CH2(ads) → CH(ads) + H(ads) on Al-terminated D023-ZrAl3(110)
functional: r2SCAN+rVV10//rev-vdW-DF2
remark: not checked against measurements
reaction energy for separately adsorbed reactants and products: 0.32 eV